Computed values

Calculations on the reaction HBr(g) → Br(surface) + 1/2 H2(g) on Br-adsorbed Si(111) (θ = 1.3 Br/nm², clean starting surface: 2×2 with adatoms and rest atoms) (surface unit cell of 1.53 nm²) with r²SCAN+rVV10 (remark: this method missed its lab check on metals) yield a ΔE<sub>r</sub> averaged over coverage from 0 to this value of -1.90 eV.

Calculations on Ga on Al's site next to S on N's site in wurtzite AlN (space group P63mc) (charge +1, atom: Ga with 3 N at 1.90 to 1.91 Å and 1 S at 2.23 Å, part of the defect) with r2SCAN meta-GGA yield a QTAIM atomic charge of Ga in the ground state of 1.53 e.

With r²SCAN ΔSCF on r²SCAN+rVV10 geometries, we obtain for a C atom (bonded to 3 C and Ru; one of 2 alike) of intact adsorbed Ru(EtCp)2 on non-crystalline HfO<sub>2</sub> carrying 6.7 fluorine atoms per nm² of surface (surface coverage 0.84 nm⁻²) (remark: not checked against measurements; one small patch, and a learned potential made the glass; the surface is metastable, as it has a lower form) a core-level C 1s binding-energy shift (relative to C bonded to 3 C and Ru in gaseous Ru(EtCp)2) of 0.27 eV, an initial-state part of the C 1s shift (relative to C bonded to 3 C and Ru in gaseous Ru(EtCp)2) of 1.10 eV and a final-state (screening) part of the C 1s shift (relative to C bonded to 3 C and Ru in gaseous Ru(EtCp)2) of -0.83 eV.

With optB88-vdW//rev-vdW-DF2, we obtain for the reaction Hf(NH3)I2* → Hf(NH2)(HI)I* on Hf/N-terminated HfN(100) (remark: this method puts whole depositions too far uphill) a ΔE<sub>rxn</sub> (species adsorbed separately) of 1.31 eV.

With ωB97X-D3(BJ) (ωB97X-V for some structures), we obtain for the gas-phase ligand exchange RuHF4 + AlH3 → RuH2F3 + AlH2F a transition-state entropy at 298 K and 1 bar (relative to the separated reactants, quartet path) of -144.5 J/(mol K) and a zero-point contribution to the transition-state enthalpy (relative to the separated reactants, quartet path) of 9.3 kJ/mol.

Calculations on cobalt substituting for lanthanum (Co<sub>La</sub>) in hexagonal La<sub>2</sub>O<sub>3</sub> (charge +1, spin 5/2, about C3v symmetry, nucleus: Co with 4 O at 1.79 to 1.84 Å, part of the defect and with the most spin) with HSE06 hybrid DFT (remark: transition-metal guests' couplings missed their lab check; the orbital term is left out, and may be large) yield an isotropic hyperfine coupling constant of ⁵⁹Co of -144 MHz and a ⁵⁹Co anisotropic HFCC T (A<sub>∥</sub> = a<sub>iso</sub> + 2T) of -2.61 MHz.

With r²SCAN + Landauer transport, we obtain for substitutional Mn on Si sites at the (131) twin boundary in C54 TiSi<sub>2</sub> (areal solute density 2.74 atoms/nm², lattice parameters ordered a < b < c) (remark: this method missed its lab check on pure metals' clean boundaries; what a magnetic solute adds depends strongly on the functional; may not be converged) a RA_doped − RA_clean of 0.11 fΩ m², a RA product of 2.05 fΩ m², an average reflection probability R of 56.1 % and a Landauer–Büttiker conductance per unit area of 0.2739 ×10¹⁵ S/m².

Calculations on O on N's site in Si2N2O (space group Cmc21) (net spin 0 μB at charge -1 and 1 μB at charge -2, in a metastable form at charge -1) with r2SCAN meta-GGA (remark: one charge is never the lowest (negative U); from an extrapolated curve; such values missed their lab check) yield an E<sub>rel</sub> (q = -2, from the q = -1 geometry) of 2.03 eV and a S<sub>HR</sub> in charge state -2, from the geometry of charge state -1 of 59.

Calculations on an O atom (bonded to 2 Hf at 1.97 to 2.04 Å and 1 Zn at 2.08 Å; 2.5 Å from the defect's centre; 1.6 Å into the amorphous HfO2 from the interface) at interstitial O (charge -2; 0.7 Å into the amorphous HfO2 from the interface) in a stack of amorphous HfO<sub>2</sub> on an amorphous In<sub>3</sub>GaZn<sub>2</sub>O<sub>8</sub> substrate with HSE06 ΔSCF (remark: atoms' shifts narrowly missed their lab check; one small model of the interface; includes a wider rearrangement of the stack) yield a change in the same atom's O 1s binding energy on introducing the defect of -0.45 eV.

Calculations on cluster of 3 Fe atoms on Mo(110) (most stable structure located, not reacted with the substrate) with RPBE (remark: the same calculation in r2SCAN+rVV10 missed its lab check) yield an average adatom–adatom binding energy per atom of the cluster, isolated-adatom reference (positive = attractive) of 0.19 eV, an E_(N−1) + E<sub>1</sub> − E<sub>N</sub> (adsorbed clusters and isolated adatom) of 0.32 eV, an energy per metal atom referenced to the bulk phase of the metal of 0.31 eV and a binding energy per atom relative to free atoms (positive = bound) of 3.96 eV.

Calculations on arsenic substituting for nitrogen paired with beryllium substituting for gallium (As<sub>N</sub>–Be<sub>Ga</sub>) in GaN (gallium nitride) (charge +1, Cs symmetry, local vibrational mode: the 3rd highest of 7, mostly of atoms other than the defect's Be, in a phonon gap) with r2SCAN meta-GGA (remark: its lab check passed, but had no case like this; the structure may be metastable in r2SCAN; the structure changed as it relaxed) yield a ν<sub>harm</sub> of 521 cm-1.

With LAK on r²SCAN geometries, we obtain for a Ga atom (bonded to 4 O; 3.95 Å from the defect) at an O vacancy (charge +2; the missing O was bonded to 2 In and 2 Ga; nearest metals In at 2.1 Å, Ga at 2.2 Å, In at 2.2 Å, Ga at 2.5 Å and Ga at 3.7 Å) in a-In-Ga-O (cation ratio In:Ga = 2:1) (remark: such values missed their lab check; a learned potential made the glass) a C_Q(⁷¹Ga) of 23.6 MHz.

Calculations on Ga on As's site next to Ga on As's site in zinc-blende GaAs (space group F-43m) (charge -1, spin 1/2, about C1 symmetry, nucleus: As with 4 Ga at 2.45 to 2.49 Å, 4.14 Å from the atom with the most spin) with HSE06 hybrid DFT (remark: sensitive to the k-mesh) yield a ∫(ρ↑ − ρ↓) dV over the atom's Voronoi cell of 0.043 electrons, a net s-electron spin within the atom's projector augmented-wave sphere of 0.002 electrons and a N<sub>p</sub>↑ − N<sub>p</sub>↓ in the atom's PAW sphere of 0.024 electrons.

Calculations on the removal of one surface atom as GeCl(g) on Ge(111) with 1 ML on-top Cl (one per top Ge) and 0.8 O/nm² adsorbed (surface unit cell of 1.25 nm²) with r²SCAN+rVV10 (remark: not checked against measurements; a rebuilt layer, which a real surface needn't reach; an upper bound) yield a lowest-energy removal cost among the sites examined, any ligands taken off the surface of 3.75 eV.

With harmonic transition-state theory on RPBE//rev-vdW-DF2, we obtain for the reaction Al(CH3)* → Al* + CH3* on Al-terminated γ-TiAl(110) precovered with 15.3 Al per nm² (1.37 nm² surface supercell) a log10 of the forward rate coefficient in s⁻¹ at 200 °C of 4.7, a log10 of the forward rate coefficient in s⁻¹ at 300 °C of 6.0, a log10 of the forward rate coefficient in s⁻¹ at 400 °C of 7.0 and a log10 of the backward rate constant in site⁻¹ s⁻¹ at 300 °C and unit coverages of 5.7.

Calculations on the gas-phase abstraction Ru(C2H5)Cp(CO)2 + O → Ru(C2H4)Cp(CO)2 + OH with PW6B95-D3(BJ)//ωB97X-D3(BJ) (remark: the same calculation in ωB97M-V missed its lab check on activation energies) yield a Δ‡H at 298 K (triplet PES, referenced to separated reactants) of -9.8 kJ/mol.